Simulation summary

formula	symmetry	functional	result
RaPbZrTiO6	P4mm	DFT (r2SCAN)	magnitude of CQ(Zr) 56.5 MHz; max. NQR freq. (Zr) 16.9 MHz; principal EFG component Vzz at the Ti site -4.45 ×10²¹ V/m²; EFG asymmetry parameter η at the Ti site 0.00; magnitude of CQ(Ti) 26.6 MHz; max. NQR freq. (Ti) 5.70 MHz
Bi6O12Ta	R-3	DFT (r2SCAN)	magnitude of CQ(Ta) 88.4 MHz; max. NQR freq. (Ta) 19.0 MHz
Lu2O5Se2Ti2	I4/mmm	DFT (r2SCAN)	magnitude of CQ(Ti) 16.2 MHz; max. NQR freq. (Ti) 3.47 MHz; principal EFG component Vzz at the Se site 1.88 ×10²¹ V/m²; EFG asymmetry parameter η at the Se site 0.00
F4Rb2Sr	Pbca	DFT (r2SCAN)	magnitude of CQ(Sr) 15.9 MHz; max. NQR freq. (Sr) 2.53 MHz
Ga5PdSc3	P-62m	DFT (r2SCAN)	magnitude of CQ(Pd) 1.89 MHz; max. NQR freq. (Pd) 0.566 MHz
Au6InZr	Pmm2	DFT (r2SCAN)	magnitude of CQ(In) 10.2 MHz; max. NQR freq. (In) 1.69 MHz
Cu3NbZn2	P4/mmm	DFT (r2SCAN)	magnitude of CQ(Zn) 1.18 MHz; max. NQR freq. (Zn) 0.355 MHz
MgGa2Se4 (magnesium gallium selenide)	I-42m	r2SCAN+rVV10	magnitude of CQ(Ga) 0.685 MHz; max. NQR freq. (Ga) 0.343 MHz; principal EFG component Vzz at the Se site -24.5 ×10²¹ V/m²; EFG asymmetry parameter η at the Se site 0.63
C17H14CuN5S	P-1	r2SCAN+rVV10	magnitude of CQ(S) 36.0 MHz; max. NQR freq. (S) 18.1 MHz
InLa2Ni2	Cmmm	DFT (r2SCAN)	magnitude of CQ(Ni) 24.9 MHz; max. NQR freq. (Ni) 12.9 MHz; principal EFG component Vzz at the In site -9.16 ×10²¹ V/m²; EFG asymmetry parameter η at the In site 0.43; magnitude of CQ(In) 171 MHz; max. NQR freq. (In) 28.1 MHz
As3Ca3La	P2_13	r2SCAN+rVV10	magnitude of CQ(As) 44.8 MHz; max. NQR freq. (As) 24.7 MHz
CaF6NaPu	P3	r2SCAN+U	magnitude of CQ(Ca) 0.335 MHz; max. NQR freq. (Ca) 0.066 MHz
CeLaO2Te	I4mm	DFT (r2SCAN)	magnitude of CQ(O) 0.335 MHz; max. NQR freq. (O) 0.091 MHz; principal EFG component Vzz at the Te site -0.54 ×10²¹ V/m²; EFG asymmetry parameter η at the Te site 0.51
Ca3AuIn3Sn2	P-62m	DFT (r2SCAN)	magnitude of CQ(In) 125 MHz; max. NQR freq. (In) 20.9 MHz; principal EFG component Vzz at the Sn site -22.8 ×10²¹ V/m²; EFG asymmetry parameter η at the Sn site 0.00
Al4La4O15SrTi	Cmmm	DFT (r2SCAN)	magnitude of CQ(Ti) 7.50 MHz; max. NQR freq. (Ti) 1.60 MHz
KCaI2Br	P21/m	r2SCAN+rVV10	magnitude of CQ(Ca) 1.27 MHz; max. NQR freq. (Ca) 0.262 MHz; principal EFG component Vzz at the Br site 6.38 ×10²¹ V/m²; EFG asymmetry parameter η at the Br site 0.24; magnitude of CQ(Br) 47.6 MHz; max. NQR freq. (Br) 24.0 MHz
FeO6SbTi	P-31c	r2SCAN+U	magnitude of CQ(O) 4.82 MHz; max. NQR freq. (O) 1.29 MHz
Cu2Ga3Hf	Cmmm	DFT (r2SCAN)	magnitude of CQ(Cu) 11.2 MHz; max. NQR freq. (Cu) 5.58 MHz
BiMgRbSe3	P2_1/m	r2SCAN+rVV10	magnitude of CQ(Bi) 131 MHz; max. NQR freq. (Bi) 21.8 MHz; principal EFG component Vzz at the Mg site 0.71 ×10²¹ V/m²; EFG asymmetry parameter η at the Mg site 0.43; magnitude of CQ(Mg) 3.42 MHz; max. NQR freq. (Mg) 0.991 MHz
ordered Ta0.5Nb0.5Au2	Cmmm	DFT (r2SCAN)	magnitude of CQ(Nb) 43.6 MHz; max. NQR freq. (Nb) 7.27 MHz
CrHLaO5	P2_1/c	DFT (r2SCAN)	magnitude of CQ(Cr) 3.47 MHz; max. NQR freq. (Cr) 1.96 MHz; principal EFG component Vzz at the H site 4.25 ×10²¹ V/m²; EFG asymmetry parameter η at the H site 0.02; magnitude of CQ(H) 0.294 MHz; max. NQR freq. (H) 0.222 MHz
ScInSnI6	P312	r2SCAN+rVV10	magnitude of CQ(In) 1.73 MHz; max. NQR freq. (In) 0.288 MHz; principal EFG component Vzz at the Sn site 0.33 ×10²¹ V/m²; EFG asymmetry parameter η at the Sn site 0.00; principal EFG component Vzz at the I site -24.6 ×10²¹ V/m²; EFG asymmetry parameter η at the I site 0.12
Sr6BiFe(BO3)6	R-3	r2SCAN+U	magnitude of CQ(Bi) 73.9 MHz; max. NQR freq. (Bi) 12.3 MHz; principal EFG component Vzz at the Fe site 1.35 ×10²¹ V/m²; EFG asymmetry parameter η at the Fe site 0.00; principal EFG component Vzz at the B site 3.10 ×10²¹ V/m²; EFG asymmetry parameter η at the B site 0.21
F6SrZn	P-1	DFT (r2SCAN)	magnitude of CQ(Zn) 16.6 MHz; max. NQR freq. (Zn) 4.80 MHz
In2Ni3Sn	P6/mmm	DFT (r2SCAN)	magnitude of CQ(In) 311 MHz; max. NQR freq. (In) 51.8 MHz; principal EFG component Vzz at the Sn site 40.7 ×10²¹ V/m²; EFG asymmetry parameter η at the Sn site 0.00
In6LaSr	P4/mmm	DFT (r2SCAN)	magnitude of CQ(La) 3.70 MHz; max. NQR freq. (La) 0.793 MHz
BaF9Zn3	P6/mmm	DFT (r2SCAN)	magnitude of CQ(Zn) 6.00 MHz; max. NQR freq. (Zn) 1.80 MHz
Ge3Ir4Sr2Zr	P-4m2	DFT (r2SCAN)	magnitude of CQ(Zr) 12.9 MHz; max. NQR freq. (Zr) 3.86 MHz
CaF6GdNa	P3	DFT (r2SCAN)	magnitude of CQ(Ca) 0.429 MHz; max. NQR freq. (Ca) 0.092 MHz; principal EFG component Vzz at the Gd site -2.41 ×10²¹ V/m²; EFG asymmetry parameter η at the Gd site 0.00; magnitude of CQ(Gd) 74.2 MHz; max. NQR freq. (Gd) 37.1 MHz
C8H10N2OS	P-1	r2SCAN+rVV10	magnitude of CQ(S) 36.8 MHz; max. NQR freq. (S) 18.7 MHz
CrGaPd14	P4/mmm	DFT (r2SCAN)	magnitude of CQ(Ga) 4.34 MHz; max. NQR freq. (Ga) 2.17 MHz
alpha-molybdenum diboride	-	DFT (r2SCAN)	magnitude of CQ(B) 0.371 MHz; max. NQR freq. (B) 0.185 MHz